Task: estimate the HSE06 on r2SCAN geometries result for an O atom (bonded to 3 Ga; 2.85 Å from the defect) at interstitial H (charge -1; as H on metal; nearest metals Ga at 1.6 Å, Ga at 1.8 Å, Ga at 2.8 Å, Ga at 2.8 Å and Ga at 3.0 Å) in amorphous Ga2O3 (remark: such values missed their lab check; a learned potential made the glass; usually not the lowest form at this charge; includes a lasting rearrangement of the glass).
Answer: nuclear quadrupole coupling constant C_Q of ¹⁷O 6.21 MHz

Task: estimate the ωB97M-V//ωB97X-D3(BJ) result for the protonolysis reaction ZrCl4(g) + PH3(g) → Zr(PH2)Cl3(g) + HCl(g).
Answer: ratio of the Eckart tunneling-corrected to the uncorrected rate constant for the highest TS at 100 °C 1.2, ratio of the Eckart tunneling-corrected to the uncorrected rate constant for the highest TS at 200 °C 1.1, ratio of the Eckart tunneling-corrected to the uncorrected rate constant for the highest TS at 300 °C 1.1 and ratio of the Eckart tunneling-corrected to the uncorrected rate constant for the highest TS at 400 °C 1.1

Task: estimate the optB88-vdW on rev-vdW-DF2 geometries result for an ordered monolayer of the alkene C13H27N (Si-H* + R-CH=CH2 → Si-CH2CH2R*, R = 11-aminoundecyl) on Si(111), with one H on each top Si atom (remark: this kind of calculation missed its lab check).
Answer: energetically most favorable coverage on a per-molecule basis (out of 3.13, 3.91 and 5.21) 3.91 molecules/nm²

Task: estimate the r2SCAN+rVV10 result for AlN in the flat-layer P6_3/mmc-type hexagonal structure (planarity imposed), with Li on 8.33% and Ti on 16.7% of cation sites (stress-free, Al36Ti8Li4N48 SQS supercell, one configuration).
Answer: mean net Bader charge of Al 2.52 e, mean net Bader charge of Ti 2.06 e, mean net Bader charge of Li 0.87 e and mean net Bader charge of N -2.31 e

Q: What does RPBE//r2SCAN+rVV10 give for the reaction O-H* + O-La(C5H5)2* → (O)2La(C5H5)* + CpH (later ligand exchange; following O-H* + LaCp3 → O-La(C5H5)2* + CpH; the grafted La is bonded to one O and two OH of the surface) on amorphous SiO2 with 4.1 OH per nm² (1.45 nm² cell) (remark: r2SCAN+rVV10 missed its lab check on barriers; a higher saddle may lie on the way; one patch of a glass that a learned potential made)?
A: The activation energy E_a is 0.73 eV, the reverse activation energy relative to the adsorbed products is 0.94 eV and the effective activation barrier E_eff (maximum height of any state above any preceding state, desorption included) is 0.73 eV.

Task: estimate the DFT-HSE06 result for the F_O-Ga_Mg complex in magnesium oxide (MgO) (Fm-3m, No. 225) (charge +1, spin 1/2, about C4v symmetry, nucleus: Mg with 6 O at 2.07 to 2.11 Å, 4.24 Å from the atom with the most spin, mean of 4 alike) (remark: this charge is never the stable one).
Answer: ²⁵Mg NQCC -0.74 MHz, Voronoi spin population of the atom 0.008 electrons, s-orbital spin population in the atom's PAW sphere 0.002 electrons, p-projected spin magnetization within the atom's PAW sphere 0.001 electrons and N_d↑ − N_d↓ in the atom's PAW sphere 0.001 electrons

Q: What does rev-vdW-DF2 give for an ordered monolayer of the alkyne C12H5F17 (R-C≡CH → RCC* + ½ H2, R = 1H,1H,2H,2H-perfluorodecyl) on clean Rh(111) (3.22 × 10¹⁴ molecules/cm², 2 per cell) (remark: this kind of calculation missed its lab check; such tilts were far too large)?
A: The average tilt of the tails away from the perpendicular to the surface is 33.5 deg.

Task: estimate the rev-vdW-DF2 result for the reaction Ti(N(CH3)2)2Cl2* → Ti(CH3NCH2)(N(CH3)2)Cl2* + H* on Si-terminated C49-TiSi2(021) (axes a < c < b) (remark: the barrier may be too low, as DFT didn't follow the whole path).
Answer: d_TS(C-H), breaking bond 1.50 Å, transition-state imaginary-mode wavenumber with immobile slab atoms, sign dropped 936 cm^-1, Q_ads^TS (Bader, net) -1.52 e and change in forward activation energy on including zero-point energy -0.15 eV

Task: estimate the HSE06 on r2SCAN geometries result for an In atom (bonded to 4 O; to 5 O without the defect; 2.41 Å from the defect) at interstitial H (charge +1; as a hydroxyl; nearest metals In at 2.4 Å, In at 2.4 Å, In at 3.0 Å, Ga at 3.1 Å and Ga at 3.1 Å) in non-crystalline In-Ga oxide of metal composition In:Ga = 2:1 (remark: such values missed their lab check, which had only other elements; a learned potential made the glass; the sign means little, as η is near 1).
Answer: ¹¹⁵In C_Q -309 MHz

Task: estimate the PBEsol on r2SCAN geometries result for Cu_Pd in palladium silicide (Pd2Si) (P-62m, No. 189) (most stable of the symmetry-inequivalent sites) (remark: not checked against measurements).
Answer: dissolution energy of Cu with elemental bulk Cu and Pd as reference states 0.89 eV

Task: estimate the DFT-r2SCAN result for the 11 O atoms (those within 4 Å of the defect) at an O vacancy (charge +2; the missing O was bonded to 4 In; nearest metals In at 2.0 Å, In at 2.5 Å, In at 2.9 Å, In at 3.0 Å and Zn at 3.2 Å) in amorphous In-Zn oxide (In:Zn = 5:1) (remark: not checked against measurements; a learned potential made the glass; includes a lasting rearrangement of the glass; without the cell's charged background, about 0.2 eV higher per unit of positive charge).
Answer: site-averaged initial-state O 1s CLBE shift relative to the same sites without the defect -0.05 eV

Q: What does HSE06 ΔSCF on r2SCAN+rVV10 geometries give for a surface As atom (bonded to H and 3 In; 0.4 Å below the adsorbate-free surface's top heavy atom) beside the adsorbed product of the step MeOH → OMe* + H* (MeOH dissociates at a bond to H) on bare, unpassivated (110) InAs (surface coverage 0.64 nm⁻²) (remark: its lab check passed, but had no case like this; its calibration, in a metal, may not carry over; the product may have lower forms)?
A: The binding energy E_b of the arsenic 3d5/2 level with respect to the vacuum level of the surface without adsorbates (calibrated to one measured line) is 46.01 eV.

Task: estimate the LDA on r2SCAN+rVV10 geometries result for a free-standing (111) slab of polar orthorhombic (Pca21) ZrO2 with 6 cation layers (polar axis c, with 1 × (OH⁻ added on the positive face and H⁺ added on the negative face), doped with 2 N for O and 1 O vacancy per 46 Å² cell, dopants in the outermost cation layer at the polarization's negative face) (remark: not checked against measurements; includes a lasting rearrangement of the host).
Answer: solution energy with NH3 consumed and H2O released 2.414 eV per N

Task: estimate the DFT-r2SCAN result for interstitial O in amorphous Ga-Zn-O with an Ga/Zn atomic ratio of 2/1 (charge -1, with O bonded to Zn at 1.96 Å, Ga at 1.97 Å, Zn at 2.03 Å) (remark: a learned potential made the glass).
Answer: net atomic charge of that O from Bader analysis -0.97 e

Task: estimate the ωB97M-V//r2SCAN+rVV10 result for the reaction Sn* + 4 F* + 3 HBr(g) → Sn vacancy + SnFBr3(g) + 3 HF(g) at a top Sn atom (originally bonded to 5 O and 1 F) on SnO2(110) (rutile, fluorinated, F coverage 9.3 nm⁻²) (A = 1.29 nm² per surface cell) (remark: r2SCAN+rVV10 missed its lab check on which materials etch; sensitive to the slab's thickness).
Answer: overall energy of reaction per atom etched 4.25 eV

Q: What does DFT-r2SCAN give for interstitial H near the interfaces of the Si(001)/SiO2/ZrO2 stack (0.4 Å into the amorphous ZrO2 from interface 2, the first interface of SiO2 with ZrO2, bonded to 1 O at charge +1, bonded to 2 Zr at charge -1, Fermi level at the VBM of Si, against H2 molecules) (remark: one site in one model; its depth differs with its charge; not checked against measurements)?
A: The formation energy, charge state -1 is 0.59 eV.

Task: estimate the DFT-PBEsol result for interstitial Mn in zinc-blende AlAs (F-43m) (in the lowest form on its migration path) (remark: not checked against measurements).
Answer: Ω_rel for q = +2 with E_F at the valence-band maximum 10.5 Å3 and relaxation volume for q = +2, E_F at the CBM 3.0 Å3

Task: estimate the PBEsol on HSE06 geometries result for the N_O-Ti_Hf complex in ordered Hf0.5Zr0.5O2 (Pc, No. 7) (polar orthorhombic phase, Hf and Zr in alternate (001) planes, charge 0, spin 1/2, on the O site with 2 Hf and 1 Zr at a mean 2.11 Å, about C1 symmetry, nucleus: O with 2 Hf at 2.03 to 2.16 Å and 1 Zr at 2.16 Å, 2.69 Å from the atom with the most spin) (remark: this charge is never the stable one).
Answer: isotropic part of the ¹⁷O hyperfine tensor -10.0 MHz, ¹⁷O dipolar hyperfine coupling T (A∥ = a_iso + 2T) -8.31 MHz, ¹⁷O quadrupole coupling constant 1.47 MHz and Voronoi spin population of the atom 0.052 electrons

Q: What does DFT-r2SCAN give for one hydrogen atom introduced into the amorphous Ta4N structure (arithmetic mean over the sampled cells, lowest-energy position) (remark: a learned potential made the glass)?
A: The distance from H to the nearest host atom is 1.94 Å and the CN of H is 3.7.

Q: What does r2SCAN molecular dynamics give for the recoil ejection of ZnCl from the surface of originally bare wurtzite ZnO(10-10) on which O has been replaced by 2 Cl at 0.7 per nm² (outward-normal kick to the whole ZnCl group incl. shared ligands, 2 Zn-O, 1 Zn-Cl and 1 Cl-Zn bonds to the surface, Zn 1.71 Å below the highest atom, 1.34 nm² cell, 0 K, one trajectory, 7.225 eV recoil) (remark: may be off, as the trajectory didn't conserve energy well)?
A: The increase in potential energy at t = 15.16 fs is 0.95 eV, the increase in potential energy at t = 31.61 fs is 2.31 eV, the increase in potential energy at t = 49.61 fs is 3.52 eV, the increase in potential energy at t = 70.61 fs is 4.28 eV, the increase in potential energy at t = 103.6 fs is 4.69 eV and the increase in potential energy at t = 157.6 fs is 5.02 eV.

Task: estimate the DFT-r2SCAN result for the Sr_Hf-Li_i complex in baddeleyite-type hafnium oxide (total spin moment of 0 μB in the +1 charge state and 1 μB in the 0 charge state) (remark: one charge is never the lowest (negative U); this method missed its lab check).
Answer: E(+/0) - E_VBM 0.32 eV and E_CBM - E(+/0) 4.26 eV

Q: What does HSE06//r2SCAN+rVV10 give for the removal of one surface atom as H2O(g) on initially bare bixbyite In2O3(111), after adsorbing 5.1 HBr per nm² (1.78 nm² cell) (remark: not checked against measurements; a rebuilt layer, which a real surface needn't reach; an upper bound)?
A: The E_removal (easiest site found, any ligands from the surface) is 1.04 eV.

Q: What does RPBE on r2SCAN geometries give for vacancy-assisted La migration in molybdenum disilicide (MoSi2) (I4/mmm, No. 139) (at a Si lattice site with a paired Si vacancy, rich limits bounded by the pure elements or by spontaneously forming vacancies, no competing compounds included) (remark: the same calculation in r2SCAN missed its lab check; may not be converged with the cell's size; diffusion in real samples may be far faster)?
A: The E_a for diffusion, equilibrium c_v, Mo-rich is 1.02 eV and the E_a for diffusion, equilibrium c_v, Si-rich is 1.71 eV.

Q: What does HSE06 on r2SCAN geometries give for an O atom (bonded to 4 Zn at 1.94 to 2.02 Å) (the higher in coupling of 2 such) in amorphous In-Zn oxide (In:Zn = 1:5) (defect-free, quenched sample 4) (remark: such values missed their lab check; a learned potential made the glass)?
A: The nuclear quadrupole coupling constant C_Q of ¹⁷O is 1.38 MHz.

Q: What does DFT-HSE06 give for an N dangling bond (backed by three Ga) with added F near the interface of SiO2 on the polar faces of GaN (1.1 Å into the GaN from interface 2, the N face, (000-1), of GaN against SiO2) (remark: one site in one model; shallow levels aren't counted; a lower structure may be missing; the passivant doesn't stay bonded at the defect; the defect moves or rebonds away from this site; the carrier is trapped on other atoms nearby)?
A: The stable charge state at the VBM of GaN is 1 e and the q (E_F at GaN CBM) is -2 e.

Task: estimate the DFT-r2SCAN result for polar o-HfO2 with 6.25% of the cations replaced by Sc and 1.56% of the O sites left vacant as compensation (epitaxial constraint: polar phase (001), biaxial strain +2%, orientation of lowest energy for this phase, 1 SQS, Hf30Sc2O63) (remark: not checked against measurements).
Answer: total energy difference with respect to the Pca2_1 ferroelectric film -15.5 meV per formula unit

Q: What does optB88-vdW on rev-vdW-DF2 geometries give for an ordered monolayer of the sulfonic acid C10H5F17O3S (R-SO3H → RSO3* + H*, R = 1H,1H,2H,2H-perfluorodecyl, H* on a surface anion) on pristine (10-10) face of GaN (remark: not checked against measurements; a small difference, which magnifies errors)?
A: The grafting energy per additional molecule between grafting densities of 2.03 and 2.43 nm⁻² (negative = favourable) is -4.9 eV and the grafting energy per additional molecule between grafting densities of 2.43 and 3.04 nm⁻² (negative = favourable) is -5.6 eV.

Q: What does r2SCAN with half a core hole give for an O atom (of a hydroxyl; neighbours Zn at 2.07 Å (which has 4 O), In at 2.16 Å (5 O), In at 2.20 Å (6 O); H at 0.966 Å; 0.97 Å from the defect) at interstitial H (charge +1; as a hydroxyl; nearest metals Zn at 2.5 Å, Zn at 2.6 Å, In at 2.6 Å, In at 2.6 Å and Zn at 2.8 Å) in non-crystalline In-Zn oxide of metal composition In:Zn = 1:2 (1 eV broadening, energies calibrated against the measured ZnO peak) (remark: such values missed their lab check; a learned potential made the glass)?
A: The rising-edge energy at 0.25 Mb in the O K-edge absorption spectrum is 533.77 eV, the absorption-weighted mean photon energy ⟨E⟩ at the O K edge from 528 to 548 eV is 540.10 eV, the energy of the 1st of 2 peaks in the oxygen K-edge X-ray absorption spectrum is 535.8 eV and the O K-edge photoabsorption peak location (no. 2 of 2) is 539.0 eV.

Task: estimate the HSE06 at r2SCAN's lattice result for N on O's site next to Si on Al's site in alpha-Al2O3 (R-3c) (charge -2, C1 symmetry).
Answer: N–Si bond length at the defect 1.689 Å

Task: estimate the DFT (LDA) result for Y,Ta-codoped polar orthorhombic Hf0.5Zr0.5O2 (Pca2₁) with 6.25% Y and 6.25% Ta on the cation sites (biaxially strained (0%) (001) film, single Hf14Zr14Y2Ta2O64 SQS, coherent polarization reversal through the tetragonal structure) (remark: not checked against measurements).
Answer: activation barrier for ferroelectric switching 50.6 meV per formula unit, energy difference between the reversed and initial states at fixed dopant positions -4.2 meV per formula unit and switched charge density along c divided by two (P_s) 55.7 μC cm⁻²

Task: estimate the r2SCAN+rVV10 result for pyridine adsorbate on a bare Cu(110) slab (undissociated, 0.93 molecules/nm²).
Answer: shortest C(adsorbate)-Cu(surface) bond length 2.17 Å, shortest N(adsorbate)-Cu(surface) bond length 2.02 Å, largest Δd(C-C) on adsorption 0.044 Å and largest C-N bond length change upon adsorption 0.034 Å

Q: What does DFT-r2SCAN give for the C_Si-Cl_C complex in 4H-silicon carbide (4H host, complex of charge +3 spanning the Si site (4 C atoms 1.88–1.89 Å away) and the C site (4 Si atoms 1.88–1.90 Å away)) (remark: such values missed their lab check; the frozen core may make Si's shifts 10 to 20% too large)?
A: The initial-state Si 2p core-level shift (CLS) in binding energy vs. pristine bulk, mean over 3 atoms 2.9 Å from the defect centre is 1.91 eV, the initial-state Si 2p core-level shift (CLS) in binding energy vs. pristine bulk, mean over 4 atoms 3.1 Å from the defect centre is 1.25 eV and the initial-state Si 2p core-level shift (CLS) in binding energy vs. pristine bulk, mean over 3 atoms 3.7 Å from the defect centre is 1.11 eV.